Relaxed structures from a DFT study of the ligand transfer F* + Hacac → acac* + HF, which hands acac to a top In atom (originally bonded to 6 F) on InF3(01-12)

They can include metastable forms and reference structures, such as a clean host or a free molecule. Learned potentials proposed many of the starting structures, and made any amorphous part.

A slab (C5F72H8In24O2), relaxed in r2SCAN+rVV10 with the first 24 atoms held:
111
Lattice="11.4597 0 0 5.7299 10.2496 0 0 0 27.5" pbc="T T F"
F 4.925 1.24 6.003
F 10.655 1.24 6.003
F 7.801 6.435 6
F 13.531 6.436 6
F 10.554 8.828 6.565
F 16.284 8.828 6.565
F 7.689 9.105 6.56
F 13.419 9.105 6.56
F 5.389 3.709 6.727
F 11.118 3.709 6.727
F 2.524 3.971 6.723
F 8.254 3.971 6.723
In 0.406 0.037 7.272
In 6.136 0.037 7.272
F 1.966 1.437 7.312
F 7.696 1.437 7.312
In 3.796 2.465 7.317
In 9.526 2.465 7.317
In 6.662 5.218 7.319
In 12.392 5.218 7.319
F 4.825 6.239 7.313
F 10.555 6.239 7.314
In 9 7.645 7.278
In 14.73 7.645 7.277
F 4.724 0.989 8.478
F 10.479 1.015 8.491
F 7.572 6.704 8.468
F 13.278 6.727 8.457
F 9.612 8.369 9.135
F 15.352 8.381 9.122
F 6.762 9.578 9.136
F 12.488 9.585 9.127
F 3.723 3.338 9.2
F 9.432 3.348 9.192
F 6.596 4.306 9.185
F 12.357 4.292 9.18
F 5.831 6.783 10.509
F 11.575 6.76 10.512
F 2.984 0.882 10.564
F 8.736 0.866 10.618
F 14.523 5.904 10.581
F 5.96 1.767 10.689
F 8.757 5.943 10.674
F 11.662 1.745 10.776
In 4.087 2.544 11.103
In 9.801 2.578 11.097
In 6.905 5.109 11.091
In 12.68 5.099 11.085
In 9.812 7.659 11.1
In 15.504 7.651 11.086
In 6.946 10.223 11.122
In 12.661 10.241 11.108
F 10.81 4.325 11.539
F 13.637 8.453 11.464
F 5.08 4.278 11.61
F 8.003 8.518 11.626
F 16.606 9.332 11.585
F 10.842 9.391 11.588
F 2.316 3.443 11.686
F 8.022 3.466 11.658
F 4.295 1.783 13.046
F 7.106 5.881 13.009
F 13.051 5.869 12.989
F 4.37 6.814 12.977
F 10.23 6.986 13.022
F 1.526 0.641 13.076
F 7.093 0.648 13.084
F 9.861 1.919 13.084
F 11.993 3.487 13.683
F 14.869 9.206 13.677
F 6.387 3.43 13.802
F 9.253 9.278 14.288
F 6.132 8.718 14.562
F 3.462 3.97 14.767
In 13.064 4.876 14.82
In 4.332 7.721 14.837
F 12.155 8.595 14.795
In 4.905 2.46 14.909
In 10.51 2.681 14.905
In 7.145 5.045 14.908
In 13.502 10.168 14.913
In 10.284 7.619 15.002
In 7.574 10.199 15.009
F 9.021 4.103 15.052
F 8.388 6.662 15.215
F 11.59 1.024 15.442
F 11.379 5.922 15.377
F 14.238 6.455 15.487
F 3.231 1.431 15.646
F 8.924 1.489 15.642
F 5.606 6.287 15.622
F 6.128 0.966 15.667
F 11.991 3.582 16.173
F 6.024 3.757 16.221
F 14.793 9.015 16.188
F 9.981 8.095 16.919
O 7.519 9.322 16.939
H 8.549 7.442 17.456
H 10.707 0.369 17.671
H 0.764 1.253 17.871
O 8.032 6.682 17.851
C 6.674 9.368 17.886
C 11.664 0.38 18.202
H 6.027 5.084 18.365
C 6.95 6.97 18.516
C 6.374 8.219 18.645
C 6.346 5.771 19.155
H 11.456 0.443 19.269
H 5.557 8.302 19.348
H 7.095 5.247 19.751
H 5.489 6.028 19.771
